[r2SCAN meta-GGA] Ba2CaGe3La3Sn3 [C2, no. 5]: theoretical density = 5.751 g/cm^3, average nearest-neighbor distance ⟨dNN⟩ = 3.044 angstrom, a = 9.943 angstrom, length of lattice vector b = 11.92 angstrom, lattice constant c = 6.514 angstrom, β angle of the conventional unit cell = 102.4 deg
[HSE06 hybrid DFT] magnesium molybdate (MgMoO4) [P4/nbm, no. 125]: theoretical density = 4.761 g/cm^3, average nearest-neighbor distance ⟨dNN⟩ = 1.860 angstrom, a = 5.192 angstrom, lattice constant c = 4.768 angstrom, mean separation ⟨d⟩ between magnesium and its 8 closest neighbors = 2.259 angstrom
[r2SCAN meta-GGA] Al2AsGaIn3P3Sb2 [R3, no. 146]: theoretical density = 4.645 g/cm^3, average nearest-neighbor distance ⟨dNN⟩ = 2.533 angstrom, a = 7.219 angstrom, lattice constant c = 20.89 angstrom, mean separation ⟨d⟩ between indium and its 4 closest neighbors = 2.644 angstrom, mean separation ⟨d⟩ between gallium and its 4 closest neighbors = 2.525 angstrom
[DFT (PBEsol)] CsRbRuCl4Br2 [I-4m2]: theoretical density = 3.957 g/cm^3, average nearest-neighbor distance ⟨dNN⟩ = 2.634 angstrom, a = 7.260 angstrom, lattice constant c = 9.890 angstrom, mean separation ⟨d⟩ between rubidium and its 12 closest neighbors = 3.591 angstrom, mean separation ⟨d⟩ between cesium and its 12 closest neighbors = 3.591 angstrom
[r2SCAN meta-GGA] FHHgO [Pmn2_1, no. 31]: theoretical density = 7.853 g/cm^3, average nearest-neighbor distance ⟨dNN⟩ = 1.485 angstrom, a = 3.632 angstrom, length of lattice vector b = 5.681 angstrom, lattice constant c = 4.849 angstrom, mean separation ⟨d⟩ between mercury and its 6 closest neighbors = 2.371 angstrom
[DFT (PBEsol)] Co2GaNi [P4/mmm, no. 123]: theoretical density = 9.258 g/cm^3, average nearest-neighbor distance ⟨dNN⟩ = 2.452 angstrom, mean separation ⟨d⟩ between cobalt and its 12 closest neighbors = 2.501 angstrom, mean separation ⟨d⟩ between nickel and its 12 closest neighbors = 2.501 angstrom
[HSE06 hybrid DFT] CGSe (CuGaSe2) [I-42m, no. 121]: theoretical density = 4.907 g/cm^3, average nearest-neighbor distance ⟨dNN⟩ = 2.310 angstrom, a = 5.551 angstrom, mean separation ⟨d⟩ between gallium and its 4 closest neighbors = 2.468 angstrom [experimental value: CuGaSe2 (chalcopyrite, I-42d): density = 5.56 g/cm³]
[HSE06 hybrid DFT] Cd6S5Se [C222, no. 21]: theoretical density = 4.855 g/cm^3, average nearest-neighbor distance ⟨dNN⟩ = 2.558 angstrom, a = 5.929 angstrom, length of lattice vector b = 17.78 angstrom, lattice constant c = 5.929 angstrom, mean separation ⟨d⟩ between cadmium and its 4 closest neighbors = 2.567 angstrom
[r2SCAN meta-GGA] Br6Cs2I3Rb [C2/m, no. 12]: theoretical density = 4.201 g/cm^3, average nearest-neighbor distance ⟨dNN⟩ = 2.976 angstrom, a = 17.71 angstrom, length of lattice vector b = 6.534 angstrom, lattice constant c = 8.682 angstrom, β angle of the conventional unit cell = 107.6 deg
[DFT (PBEsol)] Co4Fe8Ge3Si [P-43m, no. 215]: theoretical density = 8.747 g/cm^3, average nearest-neighbor distance ⟨dNN⟩ = 2.414 angstrom, a = 5.607 angstrom, mean separation ⟨d⟩ between germanium and its 8 closest neighbors = 2.437 angstrom, mean separation ⟨d⟩ between silicon and its 8 closest neighbors = 2.401 angstrom
[r2SCAN meta-GGA] Ca2CdGe2Hg [P-4m2, no. 115]: theoretical density = 6.249 g/cm^3, average nearest-neighbor distance ⟨dNN⟩ = 2.940 angstrom, mean separation ⟨d⟩ between mercury and its 12 closest neighbors = 3.092 angstrom, mean separation ⟨d⟩ between cadmium and its 12 closest neighbors = 3.092 angstrom
[r2SCAN meta-GGA] Al8CuPt3Ti4 [I4/mmm, no. 139]: theoretical density = 7.280 g/cm^3, average nearest-neighbor distance ⟨dNN⟩ = 2.666 angstrom, a = 5.810 angstrom, lattice constant c = 14.27 angstrom, mean separation ⟨d⟩ between copper and its 12 closest neighbors = 2.709 angstrom, mean separation ⟨d⟩ between platinum and its 12 closest neighbors = 2.720 angstrom